DFT results

With HISS, we obtain for the point defect $\mathrm{Ir_{In}}$ in zinc-blende InP (F$\bar{4}$3m, cubic) (spin-polarized, total moment 2 μB at charge state 0 and 3 μB at charge state -1) (remark: the spin is unsure) a ΔQ in the one-dimensional configuration coordinate diagram (0/-1) of 2.44 amu^½ Å and a maximum ionic displacement between the 0 and -1 charge states of 0.12 Å. Calculations on Pd on Rh's site at the coherent twin boundary on (111) in Rh (Fm-3m) with PBEsol on r²SCAN geometries (remark: not checked against measurements) yield an E$_{seg}$ at the site nearest the fault plane, negative for binding of -0.016 eV. With RPBE, we obtain for coherently strained Hf on Nb(100) (remark: the same calculation in r2SCAN+rVV10 missed its lab check on wetting) an energy change per atom on transferring metal from its unstrained bulk to monolayer 1 (negative when it wets) of -0.49 eV, a formation energy per atom of monolayer 2 relative to the unstrained bulk metal of 0.24 eV, a formation energy per atom of monolayer 3 relative to the unstrained bulk metal of 0.07 eV, a γ(1 ML/substrate) − γ(bare substrate), with μ$_{metal}$ = E$_{bulk}$ of -0.70 J m-2, a mean adatom binding energy in the first ML, gas-phase atom reference (positive = bound) of 6.38 eV and an energy of the substrate-capped first monolayer relative to the uncapped overlayer, per film atom of 0.85 eV. Calculations on the gas-phase dissociative electron attachment e⁻ + Ta(NEt)Cl3 → TaCl3⁻ + NEt with ωB97M-V//ωB97X-D3(BJ) (remark: not checked against measurements; a ground state's spin is unsure) yield a 0 K thermochemical threshold energy of 4.67 eV. Calculations on the reaction PH3(g) + H* → PH2* + H2(g) (exchange with a surface group; the two bonds swap partners) at a surface Si atom on H-covered Si(001)-2×1, with one Ge atom just under the site (2.36 nm² cell) with transition-state theory on HSE06-D3(BJ)//r²SCAN+rVV10 (remark: not checked against measurements) yield a log10 of the number of barrier crossings per second per free site from the gas at 1 Torr, 400 °C of -10.8, a log10 of the number of barrier crossings per second per free site from the gas at 1 Torr, 600 °C of -7.6, a log10 of the number of barrier crossings per second per free site from the gas at 1 Torr, 800 °C of -5.5, a log10 of the number of barrier crossings per second per free site from the gas at 1 Torr, 1000 °C of -4.1, a log10[k(400 °C)/s⁻¹], starting from the adsorbed state of -3.4 and a log10[k(600 °C)/s⁻¹], starting from the adsorbed state of 0.1. Calculations on cyclo[CH(SiCl3)CHCHCHCH] adsorbed on Ni/Si-terminated NiSi(111) with optB88-vdW//rev-vdW-DF2 (remark: the same calculation in rev-vdW-DF2 missed its lab check) yield a surface binding energy of the adsorbate, E$_b$ (negative if bound) of -1.90 eV and an E$_{form}$ using HCl, SiH$_4$, CH$_4$ and H$_2$ gases as references of 1.42 eV. Calculations on the second transition state in the aqueous cleavage of the Si-Si bond of Si(AsH2)(SiH3)(OH)-SiH3 (a cluster model of silicon with arsenic) by HF2⁻ (3 further explicit waters, etchant at 1 mol/L, associative path; at this point: Si-Si breaks) with ωB97M-V/SMD//B3LYP-D4 yield a Wiberg index of the scissile Si–Si bond to the leaving group of 0.15, an IAO charge on the central Si atom of 1.15 e and a partial charge on the leaving silicon from intrinsic atomic orbital analysis of -0.26 e. With RPBE//rev-vdW-DF2, we obtain for the reaction Si3H8* → SiH3SiHSiH3* + H* on Si-terminated tetragonal MoSi2(112) precovered with 12.1 O per nm² (1.24 nm² cell) (remark: the surface itself rearranges; the layer has a lower arrangement that the search missed; may include a further rebuilding of the surface; the reactant is unbound in this method, so this means little) an activation barrier relative to the adsorbed reactant of 1.16 eV. With HSE06-D3(BJ)//r²SCAN+rVV10 with a ωB97M-V cluster correction, we obtain for the etch step (*N)2(*NH)SiF + HF(g) + H2O(g) → (*N)2SiF2···*NH2 + H2O(g) (HF adding across the Si-N back bond (to *NH), with H2O as the proton's relay) on β-Si$_3$N$_4$(0001) with F and NH coverages of 6.0 and 6.0 nm⁻² (lateral cell size: 1.50 nm²) (remark: r2SCAN+rVV10 missed its lab check on barriers) an intrinsic activation barrier (referenced to the adsorbed reactants) of 1.46 eV, a barrier height relative to the separated reactants of 0.58 eV and a reverse barrier height measured from the adsorbed product state of 0.57 eV. Calculations on the reaction 2 Bi (top layer) → Bi2(g) + a dimer vacancy (desorption of a group V dimer) at the two atoms of one dimer (bare Bi and bare Bi) on clean Si(001)-2×1, strained by −3.0% in its plane, with its top layer of Bi (2.22 nm² simulation cell) with RPBE//r²SCAN+rVV10 (remark: not checked against measurements; for the first to leave a perfect terrace; its electronic state is in doubt) yield a reaction energy including product desorption of 0.43 eV. Calculations on the reaction [C4H9S]* + HfCp2Cl2 → Cl* + [C4H9S]Hf(C5H5)2Cl (HfCp2Cl2 = dichlorobis(cyclopentadienyl)hafnium) at a full inhibitor layer of butanethiol (bound by BuSH + OH* → C4H9S* + H2O; 3.3 per nm²) on amorphous HfO2 with 6.7 OH per nm² (1.19 nm² cell) with ωB97M-V//r²SCAN+rVV10 (remark: not checked against measurements; one patch of a glass that a learned potential made) yield an energy of the adsorbed products relative to the separated reactants of -0.55 eV. With PBEsol (partly with r²SCAN force constants) + T-matrix and Boltzmann transport, we obtain for Gd on C's site in 3C-SiC (F-43m) (charge +3, Gd relaxed off the site, no free-carrier scattering) (remark: the same calculation in r2SCAN missed its lab check on dopants that give free carriers; the defect's scattering is probably a little low; may not be converged in the phonon mesh; from a small supercell, whose images affect the defect strongly) a lattice thermal conductivity (LTC) with 1 × 10^17 defects/cm^3 at T = 300 K of 478 W/(m·K), a lattice thermal conductivity κ$_L$ (300 K, 1e18 defects/cm³) of 445 W/(m·K), a lattice thermal conductivity at 300 K for a defect concentration of 1 × 10¹⁹ cm⁻³ of 305 W/(m·K) and a κ$_L$ at 300 K with 1 × 10²⁰ defects/cm³ of 112 W/(m·K). With r²SCAN, we obtain for WSi$_2$ (I4/mmm, tetragonal) (C11b phase, pure shear stress on the (001) plane in the [100] direction) (remark: past the first instability in r2SCAN) a minimum acoustic wave modulus ρv_min² (24.5% shear strain) of 5.6 GPa. Calculations on Cu$_2$La (P6/mmm, hexagonal) (no grain boundaries, completely diffuse surface scattering, orientation average) with r²SCAN with spin–orbit coupling + a Boltzmann size-effect model (remark: not checked against measurements; its bulk resistivity comes from a calculation that missed its lab check) yield a 295 K resistivity of a square nanowire, 5 nm × 5 nm cross-section of 44.0 μΩ cm, a 295 K resistivity of a square nanowire, 10 nm × 10 nm cross-section of 31.7 μΩ cm, a 295 K resistivity of a square nanowire, 20 nm × 20 nm cross-section of 25.7 μΩ cm and a 295 K resistivity of a square nanowire, 50 nm × 50 nm cross-section of 22.3 μΩ cm. Calculations on a shorted metal-ferroelectric-metal structure of Pca2_1 Hf$_{0.5}$Zr$_{0.5}$O$_2$(001) with Mo(110) as top and bottom electrodes (8 cation planes thick, ordered alloy, bcc Mo strained to fit the film, abrupt single-domain model, polarization counted from cubic fluorite, with Y in place of all the outermost cations and 1/2 O removed for each outermost cation at its top interface, polarized toward the top interface, planes counted from the interface that the polarization points away from) with r²SCAN+rVV10 (remark: not checked against measurements) yield a Fermi-level density of states of cation layer 7 of 0.012 per eV per cation and a Fermi-level density of states of cation layer 8 of 0.17 per eV per cation. Calculations on the polar o-phase of Hf$_{0.5}$Zr$_{0.5}$O$_2$ (Pca2₁) (coherently strained (011) film, +2% biaxial, disorder represented by one Hf$_{16}$Zr$_{16}$O$_{64}$ quasirandom cell, single ferroelectric domain, 1-axis long, 3-axis parallel to the fluorite-referenced polarization) with LDA (remark: not checked against measurements) yield a piezoelectric coefficient e$_{33}$ of -1.70 C/m2, a piezoelectric coefficient e$_{31}$ of -2.08 C/m2, a piezoelectric coefficient e$_{32}$ of -1.81 C/m2, a piezoelectric coefficient e$_{15}$ of -0.39 C/m2 and a piezoelectric coefficient e$_{24}$ of 0.67 C/m2. With B2GP-PLYP-D3(BJ)//ωB97X-D3(BJ), we obtain for gaseous Mo(CO)5(PMe3) (name: pentacarbonyl(trimethylphosphine)molybdenum) (remark: not checked against measurements; an electronic state is unsure; more diffuse functions might bind the anion more; the ion is at best metastable) an anion vertical electron detachment energy (VEDE) of -0.08 eV. With harmonic transition-state theory on RPBE//rev-vdW-DF2, we obtain for the reaction Ni(CH2CHCH2)(Cp)* → Ni(CH2CHCH)(Cp)* + H* on Al/Ni-terminated NiAl(110) precovered with 2.1 CH2CHCH2 per nm² (periodic surface cell of 0.94 square nanometres) (remark: may be too fast, as any rise to the separated fragments isn't counted) a log10 of the reactive sticking coefficient at 300 °C, neglecting site blocking by the layer of -20.8. Calculations on the first intermediate in the aqueous cleavage of the Si-Ge bond of Si(OSiH3)2(GeH3)-GeH3 (a cluster model of SiGe under its native oxide) by F⁻ (3 further explicit waters, etchant at 1 mol/L, associative path; at this point: adduct) with ωB97M-V/SMD//B3LYP-D4 yield a Si-Ge Wiberg bond order (bond to the leaving group) of 0.89, an IAO charge on the central Si atom of 1.19 e, a partial charge on the leaving germanium from intrinsic atomic orbital analysis of 0.14 e and a Wiberg bond index of the newly formed Si–F bond of 0.39. With ωB97M-V//ωB97X-D3(BJ), we obtain for gaseous RuO2(OSi(OH)3)2 a spin multiplicity of the ground state of 1. Calculations on the second activated complex formed as H$_3$PO$_4$ breaks the Si–N bond of Si(NH$_2$)$_2$F–NHSiH$_3$ (a cluster mimicking silicon nitride) in aqueous medium (6 further explicit waters, etchant at 1 mol/L, associative path; at this point: H transfer) with B3LYP-D4/C-PCM yield a Si–N_LG distance (LG: leaving group) of 1.717 Å and a magnitude of the unstable-mode frequency of 292 cm^-1. With harmonic transition-state theory on rev-vdW-DF2, we obtain for the reaction CH3NC(CH3)(O)NCH3* → CH3NC(CH3)O* + CH3N* on Ni(111) (remark: this method missed its lab check on barriers) a log10(k$_1$/s⁻¹), forward step, T = 200 °C of 10.9, a log10(k$_1$/s⁻¹), forward step, T = 300 °C of 11.4, a log10(k$_1$/s⁻¹), forward step, T = 400 °C of 11.7 and a common logarithm of the rate constant of the back reaction in s⁻¹ per site, at 300 °C and unit coverages of -6.0. Calculations on the etch step *WF2 + *F → WF3(g) (the W is an adatom, and takes F from the terrace) on W(110) with 0.9 F per nm² on its terrace (1.13 nm² cell) with r²SCAN+rVV10 (remark: not checked against measurements; the open-shell product is less sure) yield a ΔE to the separated products of 5.65 eV and an energy to desorb the gaseous product of 5.59 eV. Calculations on an unsupported (0001) slab of corundum-type α-Al$_2$O$_3$ (space group R$\bar{3}$c) containing 8 cation layers (each surface loses 1 O per 20 Å² cell and gains 2 Cl per O lost, hkl referred to a 4.8 × 4.8 × 13.0 Å cell) with r²SCAN+rVV10 (remark: not checked against measurements) yield an ECoN in cation layer 1 from the surface (mean of both sides) of 4.9, an ECoN in cation layer 2 from the surface (mean of both sides) of 5.6, an ECoN in cation layer 3 from the surface (mean of both sides) of 5.8 and an ECoN in cation layer 4 from the surface (mean of both sides) of 5.8. With rev-vdW-DF2, we obtain for the elementary step CNH* + * → CN* + H* on Ru(10$\bar{1}$1) (remark: not checked against measurements) a ΔE$_r$ (each adsorbed species calculated separately) of -0.28 eV. With ωB97M-V//ωB97X-D3(BJ), we obtain for bond cleavage in gaseous IrO$_2$H⁻ yielding Ir(O)H⁻ and a neutral O atom (remark: not checked against measurements; unsure, as CCSD(T) disagrees) an E$_{diss}$ at 0 K of 5.61 eV. With transition-state theory on rev-vdW-DF2//r²SCAN+rVV10, we obtain for pyridine adsorbed on clean (111) facet of Cu (0.88 nm² periodic slab model) (remark: this method missed its lab check on desorption) an Arrhenius parameter E$_a$ of molecular desorption at 250 °C of 0.67 eV, a log10[k$_{des}$,mol (s⁻¹)] at 150 °C of 8.5, a log10[k$_{des}$,mol (s⁻¹)] at 250 °C of 10.0, a log10[k$_{des}$,mol (s⁻¹)] at 350 °C of 11.0 and a log10[k$_{des}$,mol (s⁻¹)] at 450 °C of 11.7. With RPBE//r²SCAN+rVV10, we obtain for the etch step *YF3 + HCl(g) → *YF3-Cl + H (on 1 O) (HCl splitting its H-Cl bond) on F-covered bixbyite Y$_2$O$_3$(111) with 9.3 F atoms per nm² (in-plane supercell area: 1.94 nm2) (remark: not checked against measurements; the surface has many forms, and lower ones may exist) an energy of the product relative to the separated reactants of -0.83 eV. With HSE, we obtain for S on O's site in InGaZnO4 (P2/m) (Ga and Zn ordered in rows, charge +3, spin 1/2, on the O site with 3 In and 1 Zn at a mean 2.12 Å, about C1 symmetry, nucleus: S with 1 O at 1.63 Å, 1 Zn at 2.37 Å and 1 In at 2.49 Å, part of the defect and with the most spin) (remark: this charge is never the stable one; the isotropic part lacks core polarization) a ³³S Fermi contact hyperfine coupling of 77.4 MHz and a ³³S axial hyperfine coupling constant b (where A∥ = a + 2b) of 54.8 MHz. With RPBE, we obtain for the •Si≡N3 defect near the interface of Si$_3$N$_4$ on polar-face GaN (5.1 Å into the amorphous Si3N4 from interface 2, the N face, (000-1), of GaN against Si3N4, total charge 0, reaction: Si• + HF → Si-F + H) (remark: one path at one site in one model; a higher saddle may be missing; more than one step, with one saddle converged; not checked against measurements) a TS energy referenced to the separated reactants, neutral dangling bond and gas-phase HF of 0.63 eV. Calculations on Si(OEt)4 adsorbed on amorphous SiO2 with 4.1 OH per nm² (coverage 0.69 per nm², intact) with HSE06-D3//r²SCAN+rVV10 (remark: the same calculation in r2SCAN+rVV10 missed its lab check; one small patch, and a learned potential made the glass; the surface is metastable, as it has a lower form) yield an adsorption energy, negative when adsorption is favourable of -1.63 eV. Calculations on the V(001)/P4mm-PbTiO$_3$(001)/V(001) junction in short circuit (16 cation planes thick, ending in TiO2 below and PbO above, bcc V strained to fit the film, abrupt single-domain model) with r²SCAN+rVV10 (remark: not checked against measurements; the electrode is strained by up to 7.9%; carriers spilled into the film in r2SCAN+rVV10, so barriers and fields reflect a pinned band edge, not the interface; sensitive to the k-mesh; such voltages were far off in lab checks, mostly with the wrong sign) yield a built-in potential V$_{bi}$ (n-type Schottky barrier at the top electrode minus that at the bottom, at D = 0) of 0.19 V.